[HSE06 on r2SCAN geometries] a-InGaZnO4 model prepared by cooling at 270 K/ps, H atom (of a hydroxyl; nearest O at 0.984 and 1.71 Å; its O has Zn at 1.97 Å (which has 5 O), In at 2.13 Å (6 O)) at interstitial H (charge +1; as a hydroxyl; nearest metals Zn at 2.3 Å, In at 2.6 Å, Ga at 2.6 Å, Zn at 2.7 Å and In at 3.0 Å) (remark: such values missed their lab check, which had only other elements; a learned potential made the glass): quadrupole coupling C_Q of ²H = 0.231 MHz, field-gradient asymmetry η = 0.05
[DFT-r2SCAN] amorphous In-Zn oxide (In:Zn = 1:1), H atom (neighbours In at 1.80 Å (which has 4 O), In at 2.03 Å (5 O); nearest O at 2.64 and 2.76 Å) at an O vacancy holding one H (charge -1; as H on metal; the missing O was bonded to 2 In and 1 Zn; nearest metals In at 1.9 Å, Zn at 2.1 Å, In at 2.2 Å, In at 3.2 Å and Zn at 3.6 Å) (remark: such values missed their lab check, which had only other elements; a learned potential made the glass; the structure isn't a minimum in HSE06; it may ionize in a larger cell; metals trap two of the electrons, and in HSE06 such forms are almost never as stable as charge +1): quadrupole coupling C_Q of ²H = 0.073 MHz, field-gradient asymmetry η = 0.03
[LAK on r2SCAN geometries] amorphous In-Ga-Zn oxide (In:Ga:Zn = 1:4:1), H atom (of a hydroxyl; nearest O at 0.994 and 1.58 Å; its O has Ga at 1.86 Å (which has 4 O), Zn at 1.93 Å (4 O)) at interstitial H (charge -1; as a hydroxyl; nearest metals Ga at 2.4 Å, Zn at 2.6 Å, In at 2.8 Å, In at 2.9 Å and Ga at 3.2 Å) (remark: such values missed their lab check, which had only other elements; a learned potential made the glass; metals trap two of the electrons, and in HSE06 such forms are almost never as stable as charge +1): quadrupole coupling C_Q of ²H = 0.198 MHz, field-gradient asymmetry η = 0.10
[DFT-r2SCAN] amorphous oxide with a metal composition of In:Ga:Zn = 1:1:4, H atom (of a hydroxyl; nearest O at 0.976 and 2.20 Å; its O has Zn at 2.01 Å (which has 5 O), Zn at 2.05 Å (4 O), Zn at 2.12 Å (5 O)) at an O vacancy holding two H (charge +2; as one H on metal and a hydroxyl; the missing O was bonded to 4 Zn; nearest metals Zn at 2.0 Å, Zn at 2.3 Å, Zn at 2.3 Å, Zn at 2.3 Å and Zn at 3.5 Å) (remark: such values missed their lab check, which had only other elements; a learned potential made the glass): quadrupole coupling C_Q of ²H = 0.268 MHz, field-gradient asymmetry η = 0.04